Computed values

Q: What does r2SCAN give for Ca2Zn6Al (P-3m1)?
A: The L* is 89, the a* is 1, the yellowness (b*) is 6 and the CIELAB chroma C* is 6.

Q: What does r2SCAN+U give for CsNiPO$_4$·6H$_2$O (F-43m, #216)?
A: The magnetization M is 0.08 μB/atom.

Q: What does r2SCAN give for InAu$_4$Sr (F-43m, #216)?
A: The R at λ = 450 nm is 51 %, the R at λ = 550 nm is 64 %, the R at λ = 633 nm is 67 % and the R at λ = 650 nm is 68 %.

Q: What does r2SCAN+U give for MoCoF$_6$ (R-3, #148)?
A: The Co 3d PDOS per atom integrated over occupied states is 7.1, the barycentre of the filled part of the Co 3d band referenced to the valence band edge E$_v$ is -2.62 eV, the Mo 4d PDOS per atom integrated over occupied states is 3.4, the barycentre of the filled part of the Mo 4d band referenced to the valence band edge E$_v$ is -4.01 eV, the F 2p PDOS per atom integrated over occupied states is 5.6 and the barycentre of the filled part of the F 2p band referenced to the valence band edge E$_v$ is -4.62 eV.

Task: estimate the r2SCAN result for InGa2N3 (Cc).
Answer: energy separation between the two highest valence bands 0.00 eV

Q: What does r2SCAN give for Y$_4$N$_2$Te$_2$Se (C2/m, #12)?
A: The bulk modulus (K) is 43.3 GPa.

Q: What does HSE06 give for Pu$_2$BaK$_2$O$_7$ (I4/mmm, #139)?
A: The calculated band-gap energy is 2.40 eV.

Q: What does r2SCAN give for Ca3Mg2Au3 (P63/mcm)?
A: The average QTAIM atomic volume of Ca is 15.6 Å3, the average QTAIM atomic volume of Mg is 8.0 Å3 and the average QTAIM atomic volume of Au is 42.8 Å3.

Q: What does r2SCAN+rVV10 give for SnAg$_2$SbSe$_4$ (I4/mmm, #139)?
A: The partial DOS of Ag 4d states at E$_F$ per eV and Ag atom is 0.25, the partial DOS of Sn 5s states at E$_F$ per eV and Sn atom is 0.17, the partial DOS of Sn 5p states at E$_F$ per eV and Sn atom is 0.19, the partial DOS of Sb 5s states at E$_F$ per eV and Sb atom is 0.045, the partial DOS of Sb 5p states at E$_F$ per eV and Sb atom is 0.30 and the partial DOS of Se 4p states at E$_F$ per eV and Se atom is 0.46.

Q: What does r2SCAN give for VAgTeO$_5$ (P2$_1$/c, #14)?
A: The incompressibility is 46 GPa.

Q: What does r2SCAN give for PdZr$_2$Ge$_2$ (P4/mbm, #127)?
A: The ε″ (interband, 3 eV) is 15 and the ε″ (interband, 5 eV) is 11.

Task: estimate the r2SCAN result for Rh$_2$GeP (Pmc2$_1$, #26).
Answer: real permittivity ε′ at 633 nm 14 and absorptive part ε$_2$ of the complex permittivity for 633 nm light 17